Calculated properties

When a sheet of rhombohedral WSSe (R3m) (4-layer slab) is calculated with optB86b-vdW (remark: doubtful), the work function φ is 3.47 eV.
When an I substitutional on Te (ITe) in 1T-TiTe₂ (1 of 18 replaced) is calculated with PBE+D3(BJ), the a-axis length is 3.705 angstrom, the c is 6.406 angstrom, the average distance from the dopant site to its 3 nearest neighbors is 2.797 angstrom and the atomic volume change ΔΩ/Ω_0 is 0.916 %.